DFT results

crystal  space group  system  method  result
monoclinic InGa4Sb5  Cm, no. 8  -  SevenNet-l3i5 (machine-learned potential)  lowest optical phonon at the zone centre (negative if imaginary) 38.62 cm⁻¹
tetragonal CrOsO6  P4/mbm, no. 127  under biaxial strain of -0.5% in the (001) plane  PET-OMat-S (machine-learned potential)  energy relative to the unstrained cell 0.269 meV/atom; mean in-plane stress, positive in tension -0.663 GPa
monoclinic Hf3ZrC2N2  Pm, no. 6  +1% uniaxial deformation along [001], cell otherwise fixed  MACE-MPA-0 (machine-learned potential)  energy relative to the unstrained cell 1.902 meV/atom; uniaxial stress, positive in tension 4.977 GPa
Mg2SnSiO6  R3  +3% biaxial strain in the (0001) plane, other dimensions held  SevenNet-0 (machine-learned potential)  energy relative to the unstrained cell 24.49 meV/atom; mean in-plane stress, positive in tension 12.00 GPa
CdTiCl6  -  2D form, biaxial in-plane strain ε = +2.4%  DFT (PBEsol)  ionization potential 7.81 eV
hexagonal Ag3Pd3Sn2  P-6m2, no. 187  -  r2SCAN meta-GGA  density 10.58 g/cm³; mean distance to the nearest neighbour 2.862 Å; lattice constant a 5.857 Å; lattice constant c 4.651 Å; mean distance from the Pd site to its 12 nearest neighbours 2.898 Å
tetragonal PbCaRu2O6  I-42m, no. 121  uniaxial [100] strain of -3%  MACE-MPA-0 (machine-learned potential)  volume 12.2 Å³ per atom
cubic BaCu  Pm-3m, no. 221  -  PBE+SOC  calculated band gap 0.00 eV